First-principles data

Mn2CoPd in P4/mmm, -1% uniaxial strain along [001] | GGA-PBEsol | net magnetic moment 2.2 μB/atom
Ni2Ti2N3F3 in R3 | GGA-PBE | net magnetic moment 0.4 μB/atom